compound, symmetry, functional, result
Sr2GaSnBi, Pmmn, r²SCAN+rVV10, resistivity–mean free path product along the worst axis 234 ×10⁻¹⁶ Ω m²
Mg3Ag2Zn9, Immm, DFT-r2SCAN, resistivity–mean free path product along the worst axis 14.4 ×10⁻¹⁶ Ω m²
SrYPt2Ga2, P-3m1, DFT-r2SCAN, resistivity–mean free path product along the worst axis 30.1 ×10⁻¹⁶ Ω m²
Mn2Pd5Ga, Pbam, DFT-r2SCAN, resistivity–mean free path product along the worst axis 19.0 ×10⁻¹⁶ Ω m²; degree of spin polarization of the current 63 %
Ag2TeSe3, Immm, DFT-r2SCAN, resistivity–mean free path product along the worst axis 38.8 ×10⁻¹⁶ Ω m²
Sr2PtAg3Sn4, P-4m2, DFT-r2SCAN, resistivity–mean free path product along the worst axis 37.3 ×10⁻¹⁶ Ω m²
Hf2ZrCu9, R-3m, DFT-r2SCAN, resistivity–mean free path product along the worst axis 22.1 ×10⁻¹⁶ Ω m²; degree of spin polarization of the current -16 %
Ca3TiNb3N8, R-3m, DFT-r2SCAN, resistivity–mean free path product along the worst axis 31.5 ×10⁻¹⁶ Ω m²